First-principles data

Q: What does optB88-vdW//r²SCAN+rVV10 give for (1-ethyl-1,4-cyclohexadiene)(ethylbenzene)ruthenium adsorbed on a full inhibitor layer of aniline (bound by aniline → C6H6N* + ½ H2; 4.5 per nm²), less one molecule per cell, on clean TiN(100) (simulation cell cross-section 1.78 nm²) (remark: not checked against measurements; its electronic state is in doubt)?
A: The molecular adsorption energy, E(surface + molecule) − E(surface) − E(molecule) is -1.11 eV.

Task: estimate the optB88-vdW//r²SCAN+rVV10 result for tetrakis(ethylmethylamido)hafnium adsorbed on amorphous Si3N4 with 4.3 NH2 and 4.3 NH per nm² (2.33 nm² cell) (remark: not checked against measurements; one patch of a glass that a learned potential made; the slab has a lower form).
Answer: molecular adsorption energy, E(surface + molecule) − E(surface) − E(molecule) -1.36 eV

Q: What does ωB97M-V//r²SCAN+rVV10 give for H2 adsorbed on methylated amorphous SiO2 (a model of SiOCH), with 2.8 Si-CH3 and 1.4 OH per nm², carrying the product of O-H* + Ru(EtCp)2 → O-Ru(EtCp)* + EtCpH (simulation cell cross-section 1.45 nm²) (remark: not checked against measurements; one patch of a glass that a learned potential made; the precursor's own reaction is doubtful; the slab may have a lower form)?
A: The molecular adsorption energy, E(surface + molecule) − E(surface) − E(molecule) is -0.49 eV.

Task: estimate the optB88-vdW//r²SCAN+rVV10 result for trimethoxy(phenyl)silane adsorbed on bare W(110) (1.13 nm² cell) (remark: not checked against measurements; crowded by its periodic images).
Answer: molecular adsorption energy, E(surface + molecule) − E(surface) − E(molecule) -3.76 eV

Task: estimate the optB88-vdW//r²SCAN+rVV10 result for (cyclopentadienyl)tris(dimethylamido)hafnium adsorbed on a full inhibitor layer of trichloro(propyl)silane (bound by Si(nPr)Cl3 → SiC3H7Cl* + 2 Cl*; 1.3 per nm²) on clean ruthenium (0001) surface (simulation cell cross-section 1.57 nm²) (remark: not checked against measurements).
Answer: molecular adsorption energy, E(surface + molecule) − E(surface) − E(molecule) -2.41 eV

Q: What does optB88-vdW//r²SCAN+rVV10 give for bis(tert-butylimido)bis(dimethylamido)molybdenum adsorbed on a full inhibitor layer of acetylacetone (enol) (bound by Hacac → C5H7O2* + ½ H2; 3.3 per nm²), less one molecule per cell, on clean molybdenum (110) surface (simulation cell cross-section 1.54 nm²) (remark: not checked against measurements)?
A: The molecular adsorption energy, E(surface + molecule) − E(surface) − E(molecule) is -1.14 eV.

Q: What does r²SCAN+rVV10 give for dimethylbis(methylcyclopentadienyl)hafnium adsorbed on amorphous Al2O3 film surface with an areal OH density of 7.2/nm² (simulation cell cross-section 2.22 nm²) (remark: not checked against measurements; includes a surface proton's move; one patch of a glass that a learned potential made; the slab has a lower form)?
A: The molecular adsorption energy, E(surface + molecule) − E(surface) − E(molecule) is -1.06 eV.

Task: estimate the optB88-vdW//r²SCAN+rVV10 result for tetrakis(tert-butoxo)hafnium adsorbed on a full inhibitor layer of acetic acid (bound by AcOH + OH* → C2H3O2* + H2O; 6.7 per nm²), less one molecule per cell, on amorphous HfO2 film surface with an areal OH density of 6.7/nm² (simulation cell cross-section 1.19 nm²) (remark: not checked against measurements; crowded by its periodic images; includes a rearrangement of the surface; one patch of a glass that a learned potential made).
Answer: molecular adsorption energy, E(surface + molecule) − E(surface) − E(molecule) -1.45 eV

Q: What does rev-vdW-DF2//r²SCAN+rVV10 give for (cyclopentadienyl)tris(dimethylamido)hafnium adsorbed on a full inhibitor layer of 3-hexyne (bound by hexyne → C6H9* + ½ H2; 2.7 per nm²) on clean copper (111) surface (simulation cell cross-section 1.48 nm²) (remark: not checked against measurements; the inhibitors move aside, over an unknown barrier)?
A: The molecular adsorption energy, E(surface + molecule) − E(surface) − E(molecule) is -0.72 eV.